DFT-r2SCAN gives gallium-site tin next to oxygen-site nitrogen in beta-gallia (global-minimum configuration found for each charge state) (remark: the pair may not be bound; not checked against measurements) a transition level above valence band (+2/+1) of 0.08 eV, a pressure coefficient of the transition level's height above the valence band (+2/+1) of -11 meV/GPa and a pressure coefficient of the transition level's depth below the conduction band (+2/+1) of 56 meV/GPa.

r2SCAN+rVV10 with HSE06 band edges predicts that Pt on Pb's site in galena (PbS) in Fm-3m (remark: spin-orbit coupling matters here, and is left out; less sure for a partly filled d or f shell; this method missed its lab check) has a transition level above valence band (0/-2) of 0.35 eV and a transition level below conduction band (0/-2) of 0.45 eV.

DD-RSH-CAM gives yttrium-site silver in Al3N4Y in Cm (ordered alloy) (remark: less sure for a partly filled d or f shell) a transition level above valence band (+2/0) of 1.43 eV, a transition level below conduction band (+2/0) of 2.83 eV, a transition level above valence band (0/-1) of 1.90 eV, a transition level below conduction band (0/-1) of 2.36 eV, a transition level above valence band (-1/-2) of 2.52 eV and a transition level below conduction band (-1/-2) of 1.73 eV.

HISS predicts that Zn on Mg's site in MgO in Fm-3m (net spin 1 μB at charge +1 and 0 μB at charge 0) (remark: this method missed its lab check) has a transition level above valence band (+1/0) of 0.31 eV and a transition level below conduction band (+1/0) of 7.50 eV.

HISS predicts that Ge on Si's site next to Se on Si's site in diamond cubic Si in Fd-3m (net spin 0 μB at charge +2 and 1 μB at charge +1) (remark: this method missed its lab check) has a transition level above valence band (+2/+1) of 0.82 eV and a transition level below conduction band (+2/+1) of 0.60 eV.

DFT-HSE06 predicts that Li on Zn's site next to Sn on In's site in InGaZnO4 in P2/m (with its cations ordered, on the In site with 6 O neighbours at a mean 2.19 Å, net spin 2 μB at charge +2 and 1 μB at charge +1) (remark: the pair isn't bound at some charges; one charge would lose its carrier to a band) has a transition level above valence band (+2/+1) of -0.04 eV and a transition level below conduction band (+2/+1) of 3.06 eV.

DFT-HSE06 gives the iron interstitial in polar orthorhombic hafnium dioxide in Pca21 (remark: a lower state may be missing; less sure for a partly filled d or f shell; the host's gap may be too narrow; this method missed its lab check) a transition level above valence band (+1/0) of 4.59 eV, a transition level below conduction band (+1/0) of 1.50 eV, a transition level above valence band (0/-1) of 4.92 eV, a transition level below conduction band (0/-1) of 1.18 eV, a transition level above valence band (-1/-2) of 5.49 eV and a transition level below conduction band (-1/-2) of 0.61 eV.

r2SCAN with HSE06 band edges gives gallium-site strontium in ordered Ga0.25Al0.75P in P-43m (ordered alloy) (remark: this method missed its lab check) a transition level above valence band (+1/0) of 0.20 eV, a transition level below conduction band (+1/0) of 2.11 eV, a transition level above valence band (0/-1) of 0.75 eV and a transition level below conduction band (0/-1) of 1.55 eV.

DFT-HSE06 predicts that the manganese interstitial in ordered In0.125Al0.875N in Cm (ordered alloy) (remark: a lower state may be missing; less sure for a partly filled d or f shell; the host's gap may be too narrow; this method missed its lab check) has a transition level above valence band (+3/+2) of 0.32 eV, a transition level below conduction band (+3/+2) of 4.22 eV, a transition level above valence band (+2/0) of 3.52 eV and a transition level below conduction band (+2/0) of 1.02 eV.

G0W0 from r2SCAN + r2SCAN+rVV10 relaxation energies gives tungsten-site gold in 2H-tungsten disulphide in P63/mmc (remark: spin-orbit coupling matters here, and is left out; less sure for a partly filled d or f shell; not converged with the cell's size; not checked against measurements) a transition level above valence band (+1/0) of 0.12 eV.

r2SCAN with HSE06 band edges predicts that the iron interstitial in ordered In0.25Al0.75P in P-43m (ordered alloy) (remark: a lower state may be missing; less sure for a partly filled d or f shell; the host's gap may be too narrow) has a transition level above valence band (+2/+1) of 0.75 eV, a transition level below conduction band (+2/+1) of 1.65 eV, a transition level above valence band (+1/0) of 1.65 eV and a transition level below conduction band (+1/0) of 0.75 eV.

DFT-HSE06 predicts that Y on Al's site next to a vacancy of O in α-Al2O3 in R-3c (net spin 0 μB at charge +2 and 1 μB at charge +1, in a metastable form at charge +1) has a transition level above valence band (+2/+1) of 3.76 eV and a transition level below conduction band (+2/+1) of 4.36 eV.